Calculated properties

compound; space group; system; functional; Seebeck coefficient at 300 K and a carrier concentration of 1e+18 cm⁻³ [μV/K]; Seebeck coefficient at 300 K and a carrier concentration of 1e+19 cm⁻³ [μV/K]; Seebeck coefficient at 300 K and a carrier concentration of 1e+20 cm⁻³ [μV/K]
Sr6Y2Al4O15; C2, No. 5; n-type conduction; HSE06 + spin-orbit coupling; -383; -195; -59